BCl3 adsorbed on H-terminated Si(100)-(2×1) with one H per dimer atom, coverage 0.85 × 10¹⁴ cm⁻², molecular state / r²SCAN+rVV10 / surface distortion energy 0.01 eV / adsorbate preparation energy 0.00 eV / interaction energy of adsorbate and substrate frozen in their adsorbed geometries -0.27 eV / nonlocal dispersion component of E_ads -0.20 eV / adsorption-induced change in zero-point energy 0.01 eV / top harmonic vibrational wavenumber of the adsorbate 945 cm⁻¹
NMe3 adsorbed on dried amorphous SiO2, with strained, exposed Si and 1.4 free OH per nm², coverage 0.69 × 10¹⁴ cm⁻², molecular state / rev-vdW-DF2//r²SCAN+rVV10 (remark: the same calculation in r2SCAN+rVV10 missed its lab check; one small patch, and a learned potential made the glass; the surface is metastable, as it has a lower form) / adsorption energy (negative if bound) -1.70 eV
gaseous TeBr, name: tellurium monobromide / binary-encounter-Bethe (BEB) theory on Hartree-Fock orbitals with an ωB97M-V threshold (remark: not checked against measurements) / total cross section for ionization by electron impact at 10 eV 0.343 Å² / total cross section for ionization by electron impact at 12 eV 1.09 Å² / total cross section for ionization by electron impact at 15 eV 2.85 Å² / total cross section for ionization by electron impact at 20 eV 5.22 Å² / total cross section for ionization by electron impact at 30 eV 7.82 Å² / total cross section for ionization by electron impact at 50 eV 9.24 Å²
process GaO2(g) + e⁻ → GaO(g) + O⁺(g) + 2e⁻ / PBE0-D3(BJ)//ωB97X-D3(BJ) (remark: not checked against measurements) / minimum energy thermochemically required for the reaction at 0 K 16.85 eV